a-InGaZnO4 (cooling rate 270 K/ps), Ga atom (bonded to 4 O; 3.79 Å from the defect) at an O vacancy (charge 0; the missing O was bonded to 2 Ga and 1 Zn; nearest metals Zn at 1.6 Å, Ga at 1.8 Å, Ga at 1.8 Å, Zn at 3.2 Å and In at 3.4 Å) / r²SCAN (remark: such values missed their lab check; a learned potential made the glass) / quadrupole interaction constant C_Q of the ⁷¹Ga nucleus: 7.8 MHz / asymmetry parameter η of the electric field gradient tensor: 0.62